Calculated properties

the gas-phase DEA reaction InCl(OH)2 + e⁻ → In(OH)2 + Cl⁻ was studied in ωB97M-V//ωB97X-D3(BJ) (remark: not checked against measurements), where its 0 K thermochemical threshold energy equals 0.20 eV. the isolated neutral C–Sb diatomic system (lowest electronic state found, relative to the separate atoms) was studied in scalar-relativistic Hartree-Fock (remark: not checked against measurements), where its interaction potential at an internuclear distance of 0.2 Å equals 5885.5 eV, its interaction potential at an internuclear distance of 0.25 Å equals 3671.5 eV, its interaction potential at an internuclear distance of 0.3 Å equals 2412.5 eV, its interaction potential at an internuclear distance of 0.35 Å equals 1669.0 eV, its interaction potential at an internuclear distance of 0.4 Å equals 1204.7 eV and its interaction potential at an internuclear distance of 0.45 Å equals 891.5 eV. Within PBEsol (partly with r2SCAN force constants) + T-matrix and Boltzmann transport, a substitutional potassium atom (K_C) in C [Fd-3m, No. 227] (charge +1, 2 unpaired electrons, no free-carrier scattering, 1e20 defects/cm³, 300 K, relaxation-time approximation) (remark: the same calculation in r2SCAN missed its lab check on dopants that give free carriers; leaves out scattering by the defect's spin or reorientation; from a small supercell, whose images affect the defect strongly; rough, as it relaxed to another structure than r2SCAN's; that move may be an artifact of one k-point; rough, as its distortion may be an artifact of one k-point) is found to have a frequency up to which the spectral thermal conductivity integrates to 50% of κ_lat of 5.1 THz and a phonon mean free path Λ corresponding to a normalized cumulative thermal conductivity of 50% of 650 nm. a V_O defect in the vicinity of the interface between HfO2/SiO2 and Si0.75Ge0.25(001) coherently strained to Si (2.6 Å into the amorphous SiO2 from interface 1, the upper (001) face of Si0.75Ge0.25 against SiO2, total charge +1, reaction: among the atoms of Si-H-Si, a step that breaks Si-H and forms O-H) was studied in HISS (remark: one path at one site in one model; a more direct path may be much lower; not checked against measurements), where its forward activation energy equals 2.91 eV and its reverse energy barrier equals 1.59 eV. Within rev-vdW-DF2, pseudomorphic Mo on clean Ta-terminated θ-TaN(0001) (remark: the same calculation in r2SCAN+rVV10 missed its lab check on wetting) is found to have an energy change per atom on transferring metal from its unstrained bulk to monolayer 1 (negative when it wets) of 0.22 eV, a layer 2 addition energy per atom, relative to the equilibrium bulk metal of 0.14 eV, a layer 3 addition energy per atom, relative to the equilibrium bulk metal of 0.32 eV, a first-monolayer wetting energy per unit area relative to the bulk metal (negative = wetting) of 0.47 J m⁻² and a per-atom atomization energy of the first adsorbed monolayer, to free atoms and the bare substrate of 6.54 eV. The reaction N-H* + Ti(NMe2)4 → N-Ti(NMe2)3* + HNMe2 (first ligand exchange) on β-Si3N4(0001) with 6.0 NH2 and 6.0 NH per nm² (1.50 nm² cell) was studied in r2SCAN+rVV10 (remark: this method missed its lab check on barriers), where its Ea (relative to the adsorbed state) equals 1.20 eV, its ETS relative to separated reactants equals 0.33 eV and its ΔE‡_rev (adsorbed products) equals 0.46 eV. charge-compensated V-doped polar orthorhombic HfO2 (Pca2_1) with V on 12.5% and vacancies on 3.12% of the cation sites (stress-free, one quasi-random Hf27V4O64 cell) was studied in DFT-LDA (remark: not checked against measurements), where its a equals 5.211 Å, its unit-cell edge b equals 4.934 Å and its c-axis lattice constant equals 4.997 Å. the adsorption system SiH2OC(CH3)(CHC(CH3)(O)) on cobalt (0001) was studied in rev-vdW-DF2, where its net adsorbate charge (Bader partitioning of the electron density) equals -0.64 e, its adsorption-induced work function change at a coverage of one adsorbate per 0.85 nm² equals -0.77 eV and its highest harmonic vibrational frequency of the adsorbate equals 3089 1/cm.